{"compound": "ZnO", "system": "As on the O site, total magnetic moment 1 μB for q = 0 and 0 μB for q = -1", "method": "HISS", "remark": "this method missed its lab check", "(-/0) defect level above the top of the valence band [eV]": 2.51, "(-/0) defect level below the bottom of the conduction band [eV]": 0.95, "lab value": "ZnO (P63mc): defect level above the valence band = 164 meV (for As, As-related acceptor, deeper of two, photoluminescence), defect level above the valence band = 0.12 eV (for As, acceptor, activation energy)"}
{"compound": "clean a-Al2O3 slab", "system": "C atom (in C2H5Zn; bonded to 3 H and C) of reacted ZnEt2 (split into C2H5Zn (on O) and C2H5 (on Al)), θ = 0.90 nm⁻²", "method": "PBEsol ΔSCF on r2SCAN+rVV10 geometries", "remark": "not checked against measurements; one small patch, and a learned potential made the glass; other products may be lower", "C 1s chemical shift with respect to C bonded to 3 H and C in diethylzinc vapor [eV]": -0.28}
{"compound": "bare rutile TiO2(110)", "system": "ordered monolayer of the thiol C11H25NS (R-SH → RS* + H*, R = 11-aminoundecyl, H* on a surface anion), surface density 5.23 molecules per nm², 2 in each cell", "method": "BEEF-vdW on rev-vdW-DF2 geometries", "remark": "this kind of calculation missed its lab check; sensitive to the slab's thickness; such changes were mostly too negative; not every molecule is bonded to the surface; protons moved, so the layer isn't quite the equation's product", "ΔWF upon coating (vacuum-level offset, band bending not included) [eV]": -0.31}
{"compound": "Si2N2O", "space_group": "Cmc21", "system": "N on O's site, charge +1, Cs symmetry", "method": "PBEsol at r2SCAN's lattice", "mean N–Si distance (defect N to 2 Si neighbours) [Å]": 1.701}
{"compound": "F-modified Mo(110) (3.6 F nm⁻² added to the bare surface)", "system": "recoil ejection of MoF from the surface, MoF incl. shared ligands, outward surface-normal recoil of 9.093 eV (one trajectory), 10 Mo-Mo and 2 F-Mo surface bonds, Mo 1.43 Å below the top atom, 0.84 nm² cell, 0 K", "method": "r2SCAN molecular dynamics", "increase in potential energy at t = 147.11 fs [eV]": 7.62, "increase in potential energy at t = 194.71 fs [eV]": 7.86, "increase in potential energy at t = 260.09 fs [eV]": 8.17}
{"compound": "reaction Al(acac)Cl2* → Al(acac)Cl* + Cl* on Al-terminated Ni2Al3(10-11)", "system": "acac: acetylacetonate", "method": "RPBE//rev-vdW-DF2", "activation energy from the adsorbed reactant [eV]": 0.07, "apparent activation energy relative to the gas-phase reactant [eV]": -0.95}
{"compound": "B diffusion into the stepped Ir(211) surface", "system": "1.4 B atoms/nm², from the lowest-energy site within 2.15 Å below the surface to the lowest-energy site at a depth of 2.15–4.3 Å", "method": "r2SCAN+rVV10 on rescaled rev-vdW-DF2 geometries", "remark": "not checked against measurements", "overall energy barrier without zero-point correction [eV]": 2.50}
{"compound": "hydroxylated m-HfO2(001) with 7.6 bridging OH/nm²", "system": "band of the Hf-O stretch of O bonded to three Hf (mixed with the antisymmetric Hf-O stretch of OH bonded to two Hf; antisymmetric Hf-O stretch of O bonded to three Hf; the higher in wavenumber of 2 such; one mode per cell) at the reacting site after the step O-H* + O-HfCl3* → (O)2HfCl2* + HCl (earlier: HfCl4 binds at O-H and loses Cl as HCl; one surface proton had also moved), 1.1 nm² supercell", "method": "rev-vdW-DF2", "remark": "the product may have lower forms", "mean bond distance of the stretching bonds [Å]": 2.095}